Simulation summary

NH₂/NH-terminated β-Si₃N₄(101̄0) with 4.5 NH₂ nm⁻² and 4.5 NH nm⁻², surface N atom (bonded to 2 H, and to O of the adsorbate; donating an H bond to N; 0.6 Å above the adsorbate-free surface's top heavy atom) beside reacted O3 (split into H2NO (with NH2 from the slab, with no bond to the surface) and O2 (on Si)), coverage 0.76 × 10¹⁴ cm⁻²
functional: r2SCAN on r2SCAN+rVV10 geometries
remark: other products may be lower; less sure, as electrons probably drifted into a level that the hole pulls down
final-state Bader charge of N, including the core-hole charge: -0.70 e